Calculated properties

We ran VASP (PBE, k-mesh) on the OV⁰ defect with one side-site and one back-site C atom in cubic SiC strained by (+2%, +2%, −2%) and found that its zero-phonon energy E_ZPL is 0.7954 eV, its HR parameter S is 1.93 and its radiative decay lifetime is 141 ns. We ran r²SCAN+rVV10 on BiScGeTe4 (C2/m) and found that its calculated density is 6.18 g/cm³, its energy above the convex hull of competing phases is 37 meV atom⁻¹ and its cohesive energy (E_coh) is 3.55 eV atom⁻¹.